Simulation summary

PBE gives In4P2AsSb (Cm) (remark: doubtful: it includes the strain energy of another functional's geometry) a heat of formation of -0.19 eV atom⁻¹.
MACE-MPA-0 (machine-learned potential) predicts that PbZrO3 (P4mm) has a heat of formation of -2.58 eV atom⁻¹.
PBE+U gives Eu3PdNiAg (#11) a heat of formation of -0.31 eV atom⁻¹.
PBE predicts that PdAl2 (#225) has a heat of formation of -0.60 eV atom⁻¹.
r²SCAN gives NaPb (#221) a heat of formation of -0.21 eV atom⁻¹. Experiment gives NaPb (I41/acd) a formation enthalpy of -45.9 kJ/mol (298 K).
PBEsol predicts that RbNaF2 (R-3m) has a heat of formation of -2.62 eV atom⁻¹.
r²SCAN gives Ba2PbSnO6 (#123) (remark: doubtful: it includes the strain energy of another functional's geometry) a heat of formation of -2.19 eV atom⁻¹.
PBE predicts that ZrWN2 (#164) has a heat of formation of -0.77 eV atom⁻¹.
PET-MAD-S 1.6 (machine-learned potential) predicts that CsTlI2 (P-3m1) has a heat of formation of -1.37 eV atom⁻¹.
PBE predicts that Si6Ge5Sn (#8) has a heat of formation of 0.05 eV atom⁻¹.
RPBE gives MgMnF4 (#65) a heat of formation of -3.16 eV atom⁻¹.
revPBE gives Sc2Al3GaN6 (P4mm) (remark: doubtful: it includes the strain energy of another functional's geometry) a heat of formation of -1.21 eV atom⁻¹.
LDA predicts that PdNi3 (#166) (remark: doubtful: it includes the strain energy of another functional's geometry) has a heat of formation of 0.10 eV atom⁻¹.
rev-vdW-DF2 predicts that GeBi2Sb2Te7 (#156) has a heat of formation of -0.16 eV atom⁻¹.
rev-vdW-DF2 gives CaScFe4 (#216) (remark: doubtful: it includes the strain energy of another functional's geometry) a heat of formation of 0.00 eV atom⁻¹.
PET-OMat-S (machine-learned potential) gives Mg8S4Te3Se (P3m1) a heat of formation of -1.15 eV atom⁻¹.
r²SCAN predicts that Be3InPSb2 (#187) has a heat of formation of 0.05 eV atom⁻¹.
PET-OMAD-S (machine-learned potential) predicts that Ba2YInTe5 (#36) has a heat of formation of -1.30 eV atom⁻¹.
PBE+D3(BJ) predicts that TaZrS3Te (#156) has a heat of formation of -1.11 eV atom⁻¹.
PBEsol predicts that K2ThF6 (#189) has a heat of formation of -3.62 eV atom⁻¹.
PBE+rVV10L gives Sn3PtTe8 (P-3m1) (remark: doubtful: it includes the strain energy of another functional's geometry) a heat of formation of -0.19 eV atom⁻¹.
SCAN gives RbLuAsI (R3m) a heat of formation of -1.36 eV atom⁻¹.
SevenNet-l3i5 (machine-learned potential) gives ScGaTe2H2 (#25) (remark: doubtful: it relaxed to a cell whose proportions differ from the given one's by over 8%) a heat of formation of -0.35 eV atom⁻¹.
r²SCAN gives ordered Cd0.2Zn0.8S (#119) (remark: doubtful: it includes the strain energy of another functional's geometry) a heat of formation of -0.93 eV atom⁻¹.
PBE predicts that Fe2Co3Ni3 (P-4m2) (remark: doubtful: it includes the strain energy of another functional's geometry) has a heat of formation of -0.04 eV atom⁻¹.
LDA predicts that B6N5P (#8) has a heat of formation of -1.08 eV atom⁻¹.
PBEsol predicts that ScAl5WO12 (#1) (remark: doubtful: it includes the strain energy of another functional's geometry) has a heat of formation of -2.85 eV atom⁻¹.
WC gives Nb3WO8 (#10) (remark: doubtful: it includes the strain energy of another functional's geometry) a heat of formation of -2.44 eV atom⁻¹.
PBEsol predicts that MnFeNiAl (#216) has a heat of formation of -0.27 eV atom⁻¹.
r²SCAN predicts that Ag5As (R32) (remark: doubtful: it includes the strain energy of another functional's geometry) has a heat of formation of 0.08 eV atom⁻¹.
PBE+U gives olivine sodium manganese orthophosphate a heat of formation of -2.58 eV atom⁻¹.
PBEsol gives CuNiO2 (#123) (remark: doubtful) a heat of formation of -0.50 eV atom⁻¹.